First-principles data

PBEsol run on Si(100)-(2×1), with one NH2 and one H on each dimer, and every NH2 on the same side of the row, band of the wag of NH2 bonded to Si (mixed with the Si-N stretch of NH2 bonded to Si; 4 modes per cell), 1.2 nm² cell (remark: not checked against measurements) finished: infrared intensity (per cell, field normal to the surface) = 200 km/mol
RPBE//rev-vdW-DF2 run on reaction cyclo[C(CCH3)CCHCHCH]* → cyclo[CCCHCHCH]* + CH3C* on Si-terminated CoSi2(111) finished: activation barrier from the adsorbed reactant = 1.23 eV
r²SCAN ΔSCF on r²SCAN+rVV10 geometries run on α-cristobalite SiO2(101) surface with 4.9 single silanol groups per nm², Cl atom (bonded to Hf; accepting an H bond from O; Cl-Hf 2.41 Å; one of 2 alike) of intact adsorbed HfCl4, coverage 0.61 per nm² (remark: its lab check passed, but had no case like this) finished: core-level Cl 2p3/2 binding energy (from the vacuum level of the adsorbate-free surface, calibrated to one measured line) = 204.42 eV
PBE0-D3(BJ)/SMD//B3LYP-D4 with no outer waters run on the aqueous conversion of [Ni(C6H5O2)(H2O)4]⁺ (octahedral, triplet, ligand bound by 1 phenolic O and 1 phenolic OH, protonated at coordinated phenolic O) to [Ni(C6H5O2)(H2O)5]⁺ (octahedral, triplet, ligand bound by 1 phenolic O, protonated at phenolic O), balanced by liquid water; ligand, in any protonation state: catecholate (remark: not checked against measurements) finished: standard Gibbs energy change at 25 °C = 15.3 kJ/mol
vdW-DF2 run on ZrCl4 on clean Ti(0001), coverage 0.84 per nm², intact (remark: partly dissociated, with a bond stretched by over 18%; may include a change of the slab's magnetic state; at best metastable, as a reacted form is lower in r2SCAN+rVV10) finished: shortest bond from adsorbate Zr to surface Ti = 2.64 Å
r²SCAN+rVV10 run on rutile-structured TiO2, (100) film at -0.5% biaxial strain, space group Pnnm (remark: not checked against measurements) finished: share of O in the valence band edge = 0.96, share of Ti in the conduction band edge = 0.96
ωB97M-V/C-PCM//B3LYP-D4 run on Si–Si bond cleavage in the silicon cluster model Si(SiH3)2(OH)-SiH3 by aqueous HO2⁻ with the O–O bond left intact, 3 further explicit waters, etchant at 1 mol/L, associative path (remark: this method missed its lab check) finished: Gibbs energy of the product complex relative to the separated reactants (25 °C) = -91.2 kJ/mol
B3LYP-D4/C-PCM run on aqueous-phase reaction of H2O with SiH2(SiH3)-SiH3 (Si cluster model) that breaks the Si-Si bond, 3 further explicit waters, in pure water, direct path with no adduct (remark: this method missed its lab check) finished: Gibbs energy rise at 25 °C (between the two points that set ωB97M-V's barrier) = 144.8 kJ/mol
HSE06 run on O vacancy with 2 La in place of Zr and Hf beside it near the interface of orthorhombic Hf0.5Zr0.5O2(100) on amorphous SiO2, 0.7 Å into the orthorhombic Hf0.5Zr0.5O2 from interface 1 (remark: one site in one model) finished: net spin moment (charge state 0) = 0.00 μB
rev-vdW-DF2//r²SCAN+rVV10 run on bare Ru(0001) slab, reaction Ru(dmbd)(CO)3 → C9H9O3Ru* + H* (by C-H scission; Ru(dmbd)(CO)3 = tricarbonyl(2,3-dimethylbutadiene)ruthenium) at a full inhibitor layer of butanal (bound by butanal → C4H7O* + ½ H2; 3.8 per nm²), 1.57 nm² cell (remark: not checked against measurements; a product has no bond to the surface, and might desorb; the inhibitors move aside, over an unknown barrier) finished: reaction energy (from the separated reactants to the adsorbed products) = 0.69 eV
LAK on r²SCAN geometries run on reduced-density amorphous InGaZnO4 (ρ = 4.75 g cm⁻³), O atom (bonded to 2 In and 1 Ga; 2.96 Å from the defect) at an O vacancy (charge 0; the missing O was bonded to 1 In, 1 Ga and 1 Zn; nearest metals In at 1.7 Å, Ga at 1.7 Å, Zn at 2.4 Å, Ga at 3.0 Å and Zn at 3.7 Å) (remark: such values missed their lab check; a learned potential made the glass) finished: quadrupole coupling C_Q of ¹⁷O = 4.51 MHz
LC-ωPBE-D3(BJ)/SMD//B3LYP-D4 run on aqueous cleavage of the Si-O bond of Si(OH)-O at a corner of the cage Si4O6, whose other corners bear H (a cluster model of SiO2) by HF with H3O⁺, 3 further explicit waters, etchant at 1 mol/L, its parts already together, associative path (remark: this method missed its lab check; the change with temperature is unreliable) finished: log10 of the Eyring rate per bond in s⁻¹ (80 °C, 1 mol/L of preassociated etchant) = 3.7